Relaxed structures from a DFT study of interstitial Li at the In core of the 90° Shockley partial in InP (F-43m)

They can include metastable forms and reference structures, such as a clean host or a free molecule. Learned potentials proposed many of the starting structures, and made any amorphous part.

The defect in the dipole's cell (In288LiP288, charge +1), relaxed in r2SCAN:
577
Lattice="20.4103 -20.5032 0.021 22.9027 20.5032 -0.0398 0 0 16.707" pbc="T T T"
P 11.417 -10.668 0.021
P 21.138 -7.263 0.002
P 28.303 -7.26 0
In 8.95 -6.37 0.016
In 23.547 -6.398 -0.001
In 30.703 -6.427 0.021
P 30.782 -3.862 0.007
P 37.692 -3.93 -0.002
P 8.852 -3.807 0.013
P 23.696 -3.838 -0.005
In 3.964 -2.982 0.006
In 18.934 -2.989 -0.003
P 19.366 -0.454 -0.006
In 1.108 0.427 0.005
P 36.877 2.937 -0.009
P 22.071 2.989 -0.011
In 17.378 3.901 -0.002
In 24.488 3.866 -0.014
P 17.439 6.443 0.005
P 24.598 6.421 -0.007
P 31.883 6.361 0.037
In 19.833 7.282 -0.005
In 27.019 7.266 -0.002
In 34.306 7.251 -0.008
P 12.648 9.794 -0.014
P 19.841 9.832 0.002
P 27.053 9.828 -0.007
In 15.044 10.629 0.031
In 22.237 10.693 -0.011
In 29.472 10.684 0.007
P 29.44 13.249 -0.015
P 22.183 13.251 -0.016
In 17.392 14.026 -0.005
In 24.587 14.103 -0.023
In 19.638 17.493 -0.033
P 3.541 -0.441 0.076
In 31.866 3.782 0.111
P 15.005 13.176 0.087
In 14.587 0.593 0.188
In 33.184 -3.085 0.287
P 33.933 -0.614 0.901
In 12.103 0.575 1.445
P 36.005 -0.628 1.741
P 12.753 -3.717 1.928
In 12.674 -6.3 2.03
P 30.052 -0.496 2.004
In 25.389 0.447 1.989
In 40.845 0.448 2.037
P 11.401 3.038 2.015
In 6.699 3.943 2.031
In 9.067 7.297 2.026
In 23.223 17.508 2.048
P 22.839 20.055 2.044
P 17.623 -17.507 2.087
In 20.031 -16.646 2.093
P 19.911 -14.094 2.092
P 27.081 -14.033 2.065
In 15.029 -13.267 2.097
In 22.313 -13.236 2.091
P 15.037 -10.687 2.092
P 22.285 -10.682 2.087
P 29.449 -10.67 2.076
In 31.861 -9.892 2.087
In 10.215 -9.764 2.114
In 17.464 -9.826 2.094
In 24.683 -9.818 2.088
P 31.845 -7.356 2.092
P 17.519 -7.259 2.099
P 24.721 -7.265 2.086
P 10.232 -7.175 2.101
In 19.946 -6.406 2.092
In 27.12 -6.418 2.084
P 27.228 -3.861 2.075
P 5.237 -3.798 2.106
P 20.101 -3.846 2.097
In 36.514 -3.14 2.101
In 22.526 -2.968 2.079
In 29.623 -3.037 2.092
In 7.661 -2.897 2.142
In 15.285 -2.937 2.058
P 15.908 -0.447 2.123
P 22.948 -0.428 2.058
In 4.804 0.439 2.131
In 18.284 0.423 2.11
Li 9.084 1.959 2.148
P 4.372 2.978 2.071
P 18.505 2.981 2.084
P 25.708 2.993 2.061
In 35.543 3.721 2.078
In 28.162 3.826 2.07
In 13.802 3.938 2.059
In 20.9 3.855 2.082
P 35.507 6.318 2.067
P 21.005 6.411 2.085
P 28.242 6.393 2.08
P 13.83 6.469 2.083
In 30.676 7.239 2.13
In 16.243 7.259 2.094
In 23.406 7.283 2.083
P 16.242 9.804 2.115
P 23.439 9.843 2.081
P 30.706 9.822 2.095
In 18.634 10.659 2.092
In 25.85 10.703 2.08
P 18.583 13.212 2.093
P 25.818 13.267 2.07
In 20.969 14.084 2.074
In 28.235 14.137 2.076
P 20.837 16.64 2.056
In 34.226 -6.537 2.222
P 33.033 2.885 2.249
P 7.29 -0.327 2.253
P 34.166 -3.999 2.408
In 32.354 0.417 2.651
P 12.306 -0.417 3.857
In 28.831 0.43 4.036
In 37.083 0.428 3.99
In 11.648 -2.891 4.09
P 26.447 -0.438 4.128
P 39.563 -0.438 4.054
In 1.134 0.432 4.145
P 14.918 2.965 4.129
P 36.849 2.971 4.147
P 7.892 3.101 4.126
In 39.287 3.839 4.129
P 10.258 6.519 4.126
P 24.439 16.649 4.14
In 19.638 17.526 4.132
P 21.223 -17.521 4.181
In 23.613 -16.651 4.188
P 16.276 -14.105 4.179
P 23.503 -14.101 4.18
In 18.695 -13.247 4.179
In 25.893 -13.241 4.179
P 11.421 -10.679 4.193
P 18.677 -10.688 4.177
P 25.854 -10.694 4.175
In 28.25 -9.866 4.171
In 13.835 -9.769 4.171
In 21.09 -9.83 4.177
P 21.141 -7.273 4.175
P 28.249 -7.326 4.174
P 13.862 -7.184 4.15
In 30.661 -6.589 4.187
In 16.314 -6.368 4.182
In 23.545 -6.402 4.172
In 9.03 -6.242 4.192
P 30.641 -4.067 4.165
P 37.703 -3.903 4.202
P 16.434 -3.804 4.19
P 23.688 -3.847 4.166
P 9.067 -3.628 4.2
In 3.939 -2.993 4.183
In 18.903 -2.969 4.178
In 26.092 -2.984 4.16
P 3.546 -0.447 4.163
P 19.362 -0.437 4.237
In 14.712 0.392 4.198
In 21.794 0.436 4.176
P 29.356 2.949 4.181
P 22.085 2.987 4.164
In 17.312 3.831 4.163
In 24.503 3.857 4.153
In 10.292 4.001 4.166
P 17.405 6.389 4.18
P 24.615 6.42 4.163
P 31.879 6.353 4.242
In 19.803 7.249 4.171
In 34.309 7.236 4.162
In 12.667 7.304 4.175
In 27.034 7.281 4.164
P 12.643 9.838 4.175
P 19.827 9.805 4.176
P 27.079 9.851 4.163
In 15.055 10.62 4.212
In 22.222 10.677 4.169
In 29.501 10.731 4.173
P 22.174 13.235 4.162
P 29.509 13.315 4.158
In 17.395 14.045 4.187
In 24.576 14.092 4.155
In 31.849 3.774 4.331
P 15.027 13.157 4.264
In 32.927 -3.122 4.488
In 8.336 0.536 4.528
P 32.253 -0.634 5.127
In 10.882 0.592 5.687
P 30.174 -0.63 5.947
P 36.121 -0.502 6.134
In 40.819 0.432 6.143
In 29.583 -3.123 6.238
In 25.36 0.461 6.245
P 11.442 3.042 6.194
In 20.888 3.839 6.248
In 13.837 3.867 6.236
In 28.128 3.856 6.242
P 13.837 6.419 6.243
In 9.064 7.293 6.237
In 23.401 7.265 6.249
P 25.798 13.238 6.242
In 20.972 14.094 6.247
In 28.212 14.094 6.241
P 20.834 16.653 6.223
In 23.221 17.521 6.226
P 22.852 20.072 6.189
P 17.599 -17.519 6.261
In 20.015 -16.661 6.268
P 19.901 -14.104 6.27
P 27.087 -14.071 6.27
In 15.071 -13.223 6.267
In 22.307 -13.248 6.271
P 15.053 -10.656 6.255
P 22.277 -10.691 6.268
P 29.449 -10.67 6.263
In 31.855 -9.871 6.291
In 10.217 -9.77 6.279
In 17.48 -9.815 6.263
In 24.674 -9.827 6.262
P 17.532 -7.256 6.256
P 24.708 -7.275 6.263
P 31.845 -7.333 6.299
P 10.232 -7.181 6.277
In 19.955 -6.405 6.262
In 27.108 -6.447 6.265
In 12.673 -6.305 6.263
P 5.195 -3.855 6.263
P 20.108 -3.85 6.255
P 27.191 -3.894 6.26
P 12.745 -3.719 6.269
In 7.611 -2.96 6.272
In 22.531 -2.977 6.257
In 36.506 -3.049 6.274
In 15.253 -2.918 6.302
P 22.955 -0.439 6.261
In 4.588 0.429 6.3
In 18.12 0.429 6.309
P 4.384 2.986 6.253
P 18.48 2.975 6.255
P 25.689 3.005 6.252
In 35.637 3.845 6.277
In 6.754 3.887 6.268
P 20.997 6.399 6.257
P 28.232 6.416 6.26
P 35.556 6.404 6.252
In 16.235 7.249 6.273
In 30.662 7.266 6.305
P 16.242 9.797 6.297
P 23.431 9.825 6.254
P 30.7 9.84 6.268
In 18.636 10.649 6.265
In 25.842 10.678 6.251
P 18.593 13.2 6.265
In 34.237 -6.527 6.367
P 6.945 -0.474 6.377
P 15.656 -0.38 6.42
P 33.218 2.941 6.43
P 34.19 -3.984 6.484
In 33.843 0.466 6.822
P 10.575 -0.444 8.042
In 29.129 0.437 8.19
In 37.359 0.405 8.166
In 25.894 -13.205 8.347
P 25.875 -10.657 8.348
In 28.275 -9.812 8.349
P 13.896 -7.232 8.327
In 16.337 -6.4 8.35
P 16.488 -3.846 8.345
P 23.696 -3.838 8.349
In 18.933 -2.988 8.35
In 26.102 -2.958 8.342
In 11.277 -2.917 8.262
P 19.364 -0.454 8.345
P 39.745 -0.454 8.276
P 26.643 -0.431 8.259
In 21.768 0.44 8.328
P 36.877 2.937 8.345
P 7.939 2.975 8.324
P 22.07 2.989 8.341
P 29.39 2.978 8.309
P 15.006 3.101 8.343
In 10.296 3.9 8.293
In 24.487 3.865 8.338
In 39.29 3.854 8.324
P 10.257 6.444 8.306
P 24.597 6.42 8.345
In 12.66 7.255 8.331
In 19.834 7.282 8.348
In 34.306 7.25 8.344
P 12.649 9.795 8.34
P 27.052 9.826 8.346
In 22.236 10.692 8.343
P 22.181 13.25 8.337
P 29.439 13.244 8.338
In 17.392 14.026 8.348
In 24.585 14.101 8.331
P 24.452 16.658 8.314
In 19.637 17.493 8.32
P 21.22 -17.522 8.356
In 23.614 -16.656 8.364
P 16.279 -14.091 8.36
P 23.511 -14.099 8.357
In 18.699 -13.238 8.361
P 11.417 -10.67 8.373
P 18.675 -10.677 8.357
In 13.843 -9.803 8.351
In 21.089 -9.823 8.357
P 21.138 -7.263 8.356
P 28.303 -7.261 8.355
In 8.952 -6.379 8.37
In 23.547 -6.399 8.354
In 30.703 -6.427 8.376
P 30.782 -3.862 8.361
P 37.692 -3.929 8.351
P 8.857 -3.821 8.374
In 3.959 -2.984 8.36
P 3.522 -0.445 8.425
In 1.097 0.426 8.358
In 8.191 0.401 8.409
In 17.381 3.9 8.351
P 17.442 6.443 8.359
P 31.882 6.36 8.39
In 27.018 7.264 8.351
P 19.841 9.832 8.356
In 15.044 10.629 8.385
In 29.471 10.68 8.36
P 15.006 13.177 8.44
In 31.865 3.781 8.464
In 33.185 -3.085 8.641
In 14.545 0.589 8.554
P 33.934 -0.614 9.255
In 12.06 0.591 9.825
P 36.006 -0.628 10.094
P 12.758 -3.724 10.282
In 25.388 0.447 10.342
P 17.625 -17.506 10.441
In 20.035 -16.647 10.447
P 19.913 -14.094 10.445
P 27.086 -14.062 10.42
In 22.318 -13.24 10.445
P 15.036 -10.688 10.446
P 22.287 -10.685 10.441
P 29.449 -10.675 10.43
In 31.86 -9.894 10.441
In 17.463 -9.826 10.447
In 24.686 -9.825 10.441
P 31.845 -7.357 10.445
P 24.722 -7.269 10.439
In 19.945 -6.405 10.445
In 27.119 -6.418 10.438
In 12.675 -6.304 10.383
P 27.227 -3.861 10.428
P 20.1 -3.845 10.45
In 22.525 -2.968 10.432
In 29.623 -3.037 10.446
In 15.287 -2.932 10.412
P 30.052 -0.497 10.358
P 22.948 -0.428 10.41
In 40.839 0.449 10.39
P 4.394 2.976 10.424
P 11.429 3.035 10.373
P 18.509 2.98 10.437
P 25.706 2.993 10.414
In 35.543 3.721 10.431
In 28.161 3.825 10.424
In 6.754 3.897 10.387
In 13.791 3.945 10.404
In 20.902 3.854 10.436
P 35.507 6.318 10.42
P 21.005 6.41 10.438
P 28.241 6.392 10.433
P 13.842 6.477 10.437
In 9.065 7.289 10.384
In 16.248 7.266 10.447
In 23.405 7.28 10.436
P 23.435 9.839 10.434
P 30.705 9.819 10.448
In 18.636 10.662 10.446
In 25.846 10.695 10.433
P 18.584 13.214 10.446
P 25.81 13.257 10.423
In 20.969 14.084 10.428
In 28.225 14.121 10.429
P 20.834 16.64 10.409
In 23.221 17.507 10.401
P 22.831 20.053 10.397
In 15.029 -13.267 10.45
In 10.215 -9.771 10.467
P 17.519 -7.259 10.452
P 10.234 -7.184 10.454
P 5.22 -3.82 10.459
In 36.515 -3.141 10.454
In 7.643 -2.926 10.494
P 15.909 -0.444 10.47
In 4.778 0.43 10.485
In 18.282 0.424 10.461
In 30.675 7.237 10.483
P 16.245 9.81 10.468
In 34.226 -6.537 10.575
P 7.232 -0.385 10.611
P 33.033 2.885 10.602
P 34.166 -3.999 10.762
In 32.354 0.417 11.004
P 12.325 -0.426 12.21
In 37.082 0.428 12.345
In 11.648 -2.894 12.44
P 39.562 -0.438 12.41
In 28.83 0.43 12.389
P 21.23 -17.519 12.534
In 23.627 -16.659 12.536
P 16.276 -14.105 12.532
P 23.507 -14.107 12.533
In 25.901 -13.253 12.526
In 18.696 -13.247 12.531
P 11.421 -10.681 12.548
P 18.677 -10.688 12.53
P 25.856 -10.703 12.529
In 28.249 -9.867 12.521
In 13.834 -9.77 12.525
In 21.09 -9.831 12.528
P 21.141 -7.273 12.527
P 28.249 -7.327 12.527
P 13.862 -7.185 12.505
In 30.661 -6.59 12.54
In 16.313 -6.369 12.536
In 23.545 -6.403 12.523
In 9.031 -6.253 12.543
P 30.641 -4.067 12.518
P 16.435 -3.806 12.543
P 23.688 -3.847 12.518
P 9.07 -3.645 12.544
In 3.933 -2.996 12.535
In 18.903 -2.968 12.532
In 26.091 -2.983 12.514
P 3.524 -0.452 12.52
P 26.446 -0.438 12.481
In 1.121 0.433 12.499
In 14.721 0.399 12.545
In 21.796 0.436 12.529
P 29.356 2.949 12.535
P 14.927 2.971 12.474
P 22.085 2.987 12.52
P 36.849 2.971 12.501
P 7.882 3.103 12.499
In 17.317 3.832 12.516
In 39.287 3.839 12.482
In 24.503 3.857 12.507
In 10.269 3.951 12.462
P 17.409 6.39 12.533
P 24.614 6.419 12.517
P 10.259 6.488 12.473
In 19.805 7.25 12.525
In 34.309 7.235 12.516
In 12.657 7.296 12.521
In 27.033 7.279 12.518
P 12.642 9.833 12.528
P 19.827 9.805 12.529
P 27.078 9.848 12.516
In 22.222 10.676 12.522
In 29.5 10.727 12.526
P 22.172 13.233 12.515
P 29.507 13.31 12.51
In 17.394 14.044 12.541
In 24.573 14.089 12.509
P 24.434 16.645 12.494
In 19.637 17.526 12.486
P 37.703 -3.903 12.556
P 19.365 -0.436 12.588
P 31.878 6.352 12.595
In 15.053 10.618 12.564
P 15.026 13.156 12.617
In 8.369 0.585 12.719
In 31.849 3.773 12.685
In 32.927 -3.123 12.841
P 32.253 -0.634 13.48
In 10.849 0.586 13.997
P 30.175 -0.629 14.301
P 36.121 -0.502 14.489
In 40.818 0.432 14.501
P 11.44 3.035 14.518
P 22.851 20.072 14.549
P 17.599 -17.518 14.613
In 20.015 -16.661 14.617
P 19.901 -14.104 14.623
P 27.086 -14.068 14.633
In 15.071 -13.222 14.621
In 22.306 -13.248 14.619
P 15.053 -10.656 14.609
P 22.277 -10.691 14.62
P 29.449 -10.673 14.614
In 31.855 -9.873 14.641
In 10.216 -9.77 14.635
In 17.48 -9.816 14.617
In 24.674 -9.826 14.61
P 17.532 -7.257 14.609
P 24.707 -7.274 14.615
P 10.231 -7.181 14.633
In 19.955 -6.405 14.614
In 27.108 -6.447 14.617
In 12.672 -6.306 14.617
P 5.192 -3.859 14.614
P 27.191 -3.894 14.614
P 20.108 -3.85 14.609
P 12.745 -3.72 14.621
In 29.583 -3.123 14.591
In 7.608 -2.968 14.6
In 22.531 -2.977 14.61
In 36.506 -3.049 14.628
P 6.944 -0.479 14.591
P 22.955 -0.439 14.615
In 4.587 0.426 14.645
In 25.361 0.461 14.599
P 4.383 2.983 14.616
P 18.48 2.976 14.612
P 25.689 3.005 14.607
In 20.889 3.84 14.604
In 35.637 3.845 14.631
In 6.752 3.889 14.607
In 13.829 3.865 14.57
In 28.128 3.856 14.597
P 13.837 6.418 14.591
P 20.997 6.399 14.612
P 28.232 6.416 14.615
P 35.556 6.405 14.606
In 16.235 7.249 14.622
In 9.065 7.289 14.568
In 23.401 7.265 14.604
P 16.242 9.796 14.65
P 23.43 9.825 14.608
P 30.7 9.84 14.623
In 18.636 10.649 14.618
In 25.842 10.677 14.604
P 18.593 13.2 14.619
P 25.797 13.236 14.595
In 20.972 14.093 14.601
In 28.211 14.091 14.592
P 20.833 16.653 14.578
In 23.221 17.521 14.579
P 31.845 -7.334 14.652
In 34.237 -6.527 14.72
In 15.254 -2.922 14.653
In 18.13 0.43 14.661
In 30.662 7.266 14.659
P 34.19 -3.984 14.838
P 15.667 -0.384 14.765
P 33.218 2.941 14.784
In 33.843 0.466 15.176
P 10.576 -0.435 16.378
In 29.13 0.437 16.544
In 37.359 0.405 16.521
In 11.275 -2.915 16.608
P 39.744 -0.455 16.632
P 26.644 -0.431 16.613
In 8.143 0.315 16.623
In 10.306 3.925 16.59
P 21.213 -17.523 16.709
In 23.601 -16.65 16.71
P 16.279 -14.091 16.714
P 23.507 -14.094 16.71
In 18.699 -13.237 16.713
In 25.884 -13.19 16.692
P 18.675 -10.677 16.711
P 25.872 -10.646 16.701
In 13.843 -9.802 16.705
In 21.089 -9.822 16.708
In 28.276 -9.812 16.698
P 13.895 -7.231 16.682
In 16.337 -6.4 16.703
P 16.488 -3.846 16.699
In 26.102 -2.958 16.695
In 21.77 0.44 16.683
P 7.941 2.953 16.695
P 29.391 2.978 16.663
P 14.993 3.108 16.691
In 39.29 3.854 16.676
P 10.254 6.457 16.652
In 12.662 7.256 16.676
P 24.456 16.661 16.667
